DFT results

Q: What does HSE06 on r²SCAN geometries give for an O atom (bonded to 1 In and 3 Zn at 1.97 to 2.14 Å) in amorphous InGaZnO_x (In/Ga/Zn molar ratio 4/1/1) (non-defective cell, melt-quench realization 1) (remark: such values missed their lab check; a learned potential made the glass)?
A: The ¹⁷O C_Q is 1.95 MHz.

Q: What does HSE give for a complex of the Ga vacancy and a substitutional Fe impurity at the Ga site in wurtzite GaN (No. 186) (charge -3, spin 5/2, about C1 symmetry, nucleus: Ga with 4 N at 1.92 to 1.96 Å, 3.2 Å from the atom with the most spin, the higher in isotropic coupling's size of 2 such) (remark: the isotropic part lacks core polarization)?
A: The ⁶⁹Ga principal hyperfine coupling constant (smallest in magnitude) is 6.36 MHz, the middle principal value of A(⁶⁹Ga) by magnitude is 7.21 MHz and the principal value of A(⁶⁹Ga) with the greatest magnitude is 9.07 MHz.

Task: estimate the optB88-vdW//rev-vdW-DF2 result for CH3CH(CH3)CH3 on Al-terminated Al3Ti(110) (remark: the same calculation in rev-vdW-DF2 missed its lab check).
Answer: energy of adsorption (negative = exothermic) -0.42 eV and formation energy with CH4(g) and H2(g) as reference states 1.48 eV

Q: What does r²SCAN give for N at the coincidence interface of Rh(111) with N-terminated WC-type TaN(0001) (solute coverage 1 atom per 1.00 nm², 16:13 coincidence cell, 13.9° rotation, TaN strained 1.5% and 1.5%) (remark: this method missed its lab check; an idealized interface, with no sites tried inside the TaN; the host has moments that may be an artifact; the fracture surfaces are metastable)?
A: The solute-induced change in the work of separation per solute atom in the Rice-Wang model, solute on the Rh side after fracture (negative = embrittling) is -1.96 eV and the ΔW_sep (solute on the Rh fracture surface) is -0.31 J/m^2.